r2SCAN+rVV10 run on vacuum-separated ZrO2 (101) slab containing 5 cation planes and constructed from the tetragonal structure (space group P42/nmc), indexed on a 3.6 × 3.6 × 5.2 Å cell, at +1.5% biaxial strain, bare (remark: not checked against measurements) finished: in-plane normal stress of the equally strained bulk along the 7.30 Å lattice vector (positive in tension) = 4.25 GPa, bulk stress σyy at the same strain (y in-plane and perpendicular to the 7.30 Å cell edge, tension positive) = 2.24 GPa, magnitude of the in-plane shear component of the bulk stress tensor at the same strain (x along the 7.30 Å cell vector) = 0.00 GPa